First-principles data

hybrid DFT (HSE06) predicts that a sheet of monoclinic NbW₂S₄Te₂ in Cm, no. 8 (1L nanosheet) (remark: doubtful: it includes the strain energy of another functional's geometry) has a formation energy per atom of -0.71 eV/atom.

hybrid DFT (HSE06) gives MoPdSe4 in P21/c (remark: doubtful: a missing or small moment may come from starting with too little spin, or none) a formation energy per atom of -0.28 eV/atom.